Computed values

According to LAK on r2SCAN geometries, an O atom (bonded to 3 In and 1 Zn; 3.51 Å from the defect) (the higher in coupling of 2 such) at an O vacancy holding one H (charge -1; as H on metal; the missing O was bonded to 3 In; nearest metals In at 1.8 Å, In at 2.1 Å, In at 2.7 Å, In at 3.5 Å and In at 3.6 Å) in amorphous In-Zn oxide (In:Zn = 2:1) (remark: such values missed their lab check; a learned potential made the glass; it may ionize in a larger cell; metals trap two of the electrons, and in HSE06 such forms are almost never as stable as charge +1) has a quadrupole coupling C_Q of ¹⁷O of 3.16 MHz.
According to LAK on r2SCAN geometries, an O atom (bonded to 4 Zn; 3.00 Å from the defect) at interstitial H (charge -1; as H on metal; nearest metals Zn at 1.7 Å, Zn at 1.7 Å, Zn at 2.9 Å, Zn at 3.1 Å and Zn at 3.2 Å) in non-crystalline In-Zn oxide of metal composition In:Zn = 1:5 (remark: such values missed their lab check; a learned potential made the glass; usually not the lowest form at this charge) has a quadrupole coupling C_Q of ¹⁷O of 2.61 MHz.
At the r2SCAN level, an O atom (bonded to 3 Zn; 3.81 Å from the defect) at an O vacancy holding two H (charge +2; as one H on metal and a hydroxyl; the missing O was bonded to 2 Ga and 1 Zn; nearest metals Ga at 1.8 Å, Zn at 2.2 Å, Ga at 2.9 Å, Zn at 3.1 Å and Ga at 3.2 Å) in amorphous Ga-Zn oxide (Ga:Zn = 1:1) (remark: such values missed their lab check; a learned potential made the glass) shows a quadrupole coupling C_Q of ¹⁷O of 3.23 MHz and a field-gradient asymmetry η of 0.84.
According to LAK on r2SCAN geometries, an O atom (bonded to 2 Ga and 2 Zn; 3.60 Å from the defect) at interstitial H (charge -1; as H on metal; nearest metals Ga at 1.9 Å, Ga at 2.0 Å, In at 2.0 Å, Zn at 2.6 Å and In at 3.3 Å) in a-InGaZnO (In:Ga:Zn = 2:3:1) (remark: such values missed their lab check; a learned potential made the glass; usually not the lowest form at this charge) has a quadrupole coupling C_Q of ¹⁷O of 1.49 MHz.
At the r2SCAN level, an O atom (bonded to 4 In; to 3 In without the defect; 3.40 Å from the defect) at an O vacancy with one H 3.8 Å away (charge -1; as H on metal; the missing O was bonded to 3 In; the metals nearest to the vacant site are In at 1.8 Å, In at 1.9 Å, In at 2.2 Å, In at 3.5 Å and In at 3.5 Å) in In₂O₃ in the amorphous phase (remark: such values missed their lab check; a learned potential made the glass; it may ionize in a larger cell; metals trap two of the electrons, and in HSE06 such forms are almost never as stable as charge +1) shows a quadrupole coupling C_Q of ¹⁷O of -2.76 MHz and a field-gradient asymmetry η of 0.85.
According to LAK on r2SCAN geometries, an O atom (bonded to 1 Ga and 3 Zn; 2.70 Å from the defect) at an O vacancy holding one H (charge -1; as H on metal; the missing O was bonded to 2 In and 2 Zn; nearest metals In at 1.7 Å, Zn at 1.9 Å, In at 2.1 Å, Zn at 2.4 Å and Ga at 3.4 Å) in amorphous InGaZnO4 (cooled at 3 K/ps) (remark: such values missed their lab check; a learned potential made the glass; it may ionize in a larger cell; metals trap two of the electrons, and in HSE06 such forms are almost never as stable as charge +1) has a quadrupole coupling C_Q of ¹⁷O of -2.67 MHz.
According to LAK on r2SCAN geometries, an O atom (bonded to 3 In; 3.53 Å from the defect) at an O vacancy holding one H (charge -1; as H on metal; the missing O was bonded to 4 In; nearest metals In at 1.9 Å, In at 2.0 Å, In at 2.3 Å, In at 2.9 Å and Zn at 3.7 Å) in amorphous In-Zn oxide (In:Zn = 5:1) (remark: such values missed their lab check; a learned potential made the glass; it may ionize in a larger cell; metals trap two of the electrons, and in HSE06 such forms are almost never as stable as charge +1) has a quadrupole coupling C_Q of ¹⁷O of 3.74 MHz.
At the r2SCAN level, an O atom (bonded to 2 In and 1 Ga at 1.84 to 2.30 Å) in non-crystalline In-Ga oxide of metal composition In:Ga = 3:1 (defect-free, melt-quenched sample 8) (remark: such values missed their lab check; a learned potential made the glass) shows a quadrupole coupling C_Q of ¹⁷O of 5.11 MHz and a field-gradient asymmetry η of 0.26.